Calculated properties

Calculations on CdZnO4 in P21/c, no. 14 with PBEsol+U (remark: doubtful: it includes the strain energy of another functional's geometry) yield a mixing enthalpy with respect to Pa-3 ZnO2 and Pa-3 CdO2 of 26.84 meV per atom.